First-principles data

1. RuAg3 in P-6m2, on the lattice of RuRh3: WC electronic DOS in a window of about ±0.2 eV centered on the Fermi energy 0.767 states/eV per atom, mean carrier speed at the Fermi energy 4.272 10⁵ m/s, spin polarization P close to the Fermi level 5.25 %
2. rhombohedral Zr2BTe in R-3m: HSE12s electronic DOS in a window of about ±0.2 eV centered on the Fermi energy 0.353 states/eV per atom, mean carrier speed at the Fermi energy 6.011 10⁵ m/s
3. δ′-dititanium nitride in I4_1/amd: AM05 electronic DOS in a window of about ±0.2 eV centered on the Fermi energy 0.424 states/eV per atom
4. TiTa2CN2 in P-3m1: HSEsol electronic DOS in a window of about ±0.2 eV centered on the Fermi energy 0.347 states/eV per atom